FeCo5Ga4 in P4/mmm
functional: DFT (PBEsol)
remark: without LO-TO splitting
highest-frequency Γ mode without LO–TO splitting: 287 cm⁻¹